Calculated properties

4H-SiC (P63mc), N on C's site next to interstitial F, 4H polytype, charge +1, spin 1/2, on the quasi-cubic site of C, about Cs symmetry, nucleus: C with 4 Si at 1.87 to 1.89 Å, 4.31 Å from the atom with the most spin; r²SCAN on HSE06 geometries (remark: this charge is never the stable one; in a test radical the isotropic part was over 25% off the all-electron value); isotropic ¹³C hyperfine coupling a 4.09 MHz; axial ¹³C hyperfine coupling b (A∥ = a + 2b) 0.42 MHz
one Pb atom on free-standing monolayer 1H-MoS2 with a 21.8° tilt boundary of pentagons and heptagons, with S-S bonds, where it lands; r²SCAN+rVV10 (remark: this method missed its lab check); distance from the sheet's mid-plane 3.39 Å
lanthanum-doped wurtzite AlN (16.7% of cation sites), (0001) film with εxx = εyy = -1% in the film plane, one Al40La8N48 SQS supercell, all dipoles reversed together via the layered hexagonal structure; HSE06 on r²SCAN+rVV10 geometries; computed band gap (at the transition state) 2.75 eV
Ti-doped Σ13 (510)[001] symmetric tilt grain boundary in bcc Mo, 1 solute atom per 0.76 nm²; DFT (r2SCAN) (remark: only its sign was checked against measurements); Rice-Wang change in the work of separation per solute atom (negative if embrittling) (solute at its most stable site on either fracture surface) -0.11 eV; change in the work of separation per area (solute at its most stable site on either fracture surface) -0.02 J/m²
wurtzite GaN (P63mc), Mn on Ga's site, charge -1, 5 unpaired electrons; DFT (r2SCAN); on-site force constant of Mn (softest direction) 11.9 eV/Å²; on-site force constant of Mn (intermediate direction) 11.9 eV/Å²; on-site force constant of Mn (stiffest direction) 12.0 eV/Å²
H loss from cyclo[C(CH2CH3)CH2CH2CHCHCH]* to the surface, giving cyclo[C(CH2CH3)CH2CHCHCHCH]* + H*, on Ru(10-11); r²SCAN+rVV10//rev-vdW-DF2 (remark: the same calculation in rev-vdW-DF2 missed its lab check); activation barrier from the adsorbed reactant 0.00 eV; energy of the transition state relative to the gas-phase reactant -3.28 eV
gaseous ReO3Me, name: methyltrioxorhenium; ωB97M-V//ωB97X-D3(BJ); O 2p share of the orbital emptied by vertical ionization 98 %; root-mean-square radius of the orbital emptied by vertical ionization 1.6 Å
reaction TiI4(g) + 6 SiH2I2(g) → TiSi2(s) + 4 SiI4(g) + 6 H2(g); RPBE//rev-vdW-DF2 (remark: this method missed its lab check, putting depositions too far uphill); electronic reaction energy 0.87 eV; reaction free energy with each gas at 1 bar (200 °C) -0.12 eV; reaction free energy with each gas at 1 bar (300 °C) -0.29 eV; reaction free energy with each gas at 1 bar (400 °C) -0.48 eV
180° domain boundary on (10-10) in wurtzite Al0.574Zn0.213Hf0.213N, zigzag inversion domain wall IDB*, one random distribution of the alloying elements, 216 sites in the model; HSE06 on r²SCAN+rVV10 geometries (remark: not checked against measurements); wall energy 192 mJ/m²; mean barrier for the wall to move one step, held flat 280 mJ/m²
the gas-phase reaction Ir(acac)(cod) → Ir(CH3)(cod) + CH3C(O)CHCO, acac: acetylacetonate, cod: 1,5-cyclooctadiene; ωB97M-V//PBE0-D3(BJ) (remark: not checked against measurements); reaction enthalpy at 298 K 317.3 kJ/mol
fcc Cu Σ3(111)[1-10] symmetrical tilt grain boundary with Ge solute, Cu-site substitution, d = 2.1 Å from the GB plane, GB area per solute 0.66 nm²; DFT (r2SCAN) (remark: this method missed its lab check); segregation energy from a substitutional site in bulk Cu (negative if bound) 0.01 eV
Al(acac) adsorbed on Al/Ir-terminated IrAl(110), acac: acetylacetonate; rev-vdW-DF2; net Bader charge on the adsorbate 1.26 e; work function change on adsorption (one adsorbate per 1.02 nm²) -1.60 eV; highest harmonic wavenumber of the adsorbate 3121 cm-1
B4 zinc monoxide, indium at the zinc position (In_Zn), [defect] = 1×10²⁰ cm⁻³, q = +1, ignoring scattering from mobile carriers; r²SCAN + T-matrix and Boltzmann transport (remark: this method missed its lab check on dopants that give free carriers; the defect's scattering is probably a little low; the longest shear waves are probably too slow); mean phonon-defect scattering rate from the force-constant change alone (0.5 THz) 0.014 ns⁻¹; mean phonon-defect scattering rate from the force-constant change alone (1 THz) 0.19 ns⁻¹
titanium(III) nitride (TiN) (Fm-3m), stretched equally in all directions within (110), thickness unconstrained; DFT (r2SCAN) (remark: run without spin, though a magnetic state lies lower at the highest stress; past the first instability in r2SCAN); mean in-plane true stress (at 22% biaxial strain) 61.0 GPa; mean in-plane true stress (at 24% biaxial strain) 61.2 GPa; mean in-plane true stress (at 26% biaxial strain) 60.7 GPa; mean in-plane true stress (at 28% biaxial strain) 59.6 GPa
a shorted capacitor of wurtzite Al0.67Sc0.33N (0001) between Ti-ended TiN(111) electrodes, 8 cation planes thick, ordered alloy with zigzag chains of the rarer cation, rock-salt TiN strained to fit the film, single domain, with 1/3 N added for each outermost cation at its top interface, polarized away from the top interface; LDA on r²SCAN+rVV10 geometries (remark: the same calculation in HSE06 missed its lab check; the electrode is strained by up to 5.6%; an interface reacted; carriers spilled into the film in r2SCAN+rVV10, so barriers and fields reflect a pinned band edge, not the interface); electron barrier (interface that the polarization points away from) -0.44 eV; electron barrier (interface that the polarization points toward) 1.52 eV; hole barrier (interface that the polarization points away from) 3.36 eV; hole barrier (interface that the polarization points toward) 1.41 eV
perovskite-structured SrTiO3, (110) film at -2% biaxial strain, space group Imm2, pseudocubic axes a ≤ b, single domain at 0 K and fixed strain; r²SCAN+rVV10 with PBEsol's Born charges and ε∞ (remark: this method missed its lab check; a very soft mode makes the permittivity uncertain normal to the film; functionals disagree over twofold along one direction; functionals disagree on whether it's polar; the cell is polar, so this may be a frozen ferroelectric's response; omits the quantum motion that keeps real SrTiO3 non-polar); mean static permittivity 570; static permittivity normal to the film 1150; static permittivity along a 800; static permittivity along b 800; static permittivity along c 116